Calculated properties

InSiAsO$_{6}$ [P312], (2$\bar{1}$$\bar{1}$2) slab; band alignment in G0W0 (on r²SCAN's bands) (remark: about 0.7 eV less on a face of like energy); G0W0 ionization potential 9.91 eV; EA (G0W0, most stable surface) 4.41 eV
Al$_{3}$CsSb$_{2}$Te$_{2}$ [I$\bar{4}$m2], (1 0 0) slab; band alignment in G0W0 (on r²SCAN's bands); G0W0 ionization potential 5.39 eV; G0W0 electron affinity 3.14 eV
ScSbO4 [P2/c], (11-1) surface; band alignment in G0W0 (on r²SCAN's bands); G0W0 ionization potential 9.14 eV; EA (G0W0, most stable surface) 3.81 eV
NbBi$_{2}$O$_{4}$Cl$_{3}$ [P2$_{1}$/m], (0 0 1) slab; band alignment in G0W0 (on r²SCAN's bands); G0W0 ionization potential 8.57 eV; G0W0 electron affinity 5.25 eV
Fr$_{2}$O (francium oxide) [R$\bar{3}$m], (0001) slab; band alignment in G0W0 (on r²SCAN's bands); G0W0 ionization potential 2.89 eV; G0W0 electron affinity 1.14 eV
InGa$_{3}$B$_{4}$O$_{12}$ [R32], (10$\bar{1}$1) slab; band alignment in G0W0 (on r²SCAN's bands); G0W0 ionization potential 9.81 eV; EA (G0W0, most stable surface) 4.44 eV
PbSnTe2 [R-3m], (10-14) surface; band alignment in G0W0 (on r²SCAN's bands) (remark: about 0.5 eV less on a face of like energy); G0W0 ionization potential 4.89 eV; EA (G0W0, most stable surface) 4.21 eV
Al$_{2}$RbCs$_{2}$AsSe$_{3}$ [Pnma], (1 0 1) slab; band alignment in G0W0 (on r²SCAN's bands); G0W0 ionization potential 3.60 eV; EA (G0W0, most stable surface) 0.67 eV